DFT-HSE06 predicts that a pair made of an In dopant on a Hf site and a missing O atom in baddeleyite-type HfO$_2$ (O site with 3 Hf ligands, mean bond length 2.08 Å, net spin moment 1 μB when the charge is 0 and 0 μB when it is -1) (remark: one charge is never the lowest (negative U)) has a generalised configuration coordinate offset ΔQ between the 0 and -1 charge states of 6.95 amu^½ Å and a maximum displacement of any atom between the q = 0 and q = -1 geometries of 0.62 Å.
DD-r²SCAN gives Ti on Si's site in 4H-SiC (space group P63mc) (on the quasi-cubic site of Si, net spin 0 μB at charge 0 and 1 μB at charge -1) a generalised configuration coordinate offset ΔQ between the 0 and -1 charge states of 0.85 amu^½ Å and a maximum displacement of any atom between the q = 0 and q = -1 geometries of 0.08 Å.